Task: estimate the the study of doping limits (r2SCAN, against HSE06's band edges) result for Ca7Cu8MgN8 (I-4m2, tetragonal).
Answer: p-type pinning level E_pin − E_VBM -0.39 eV and n-type doping limit below the conduction band minimum -0.31 eV

Task: estimate the r2SCAN result for Co3Ga2B3 (Cmcm).
Answer: cell volume per atom 10.1 Å^3/atom

Q: What does HSE06, as a correction to r2SCAN+rVV10 give for a (01-12)-oriented surface of F6PdZn (R-3, rhombohedral)?
A: The ionization energy (HSE06) is 11.02 eV and the hybrid-functional (HSE06) electron affinity at the most stable facet is 7.09 eV.

Task: estimate the r2SCAN result for Cs2F4Sn (Cmcm, orthorhombic).
Answer: calculated E_g 2.17 eV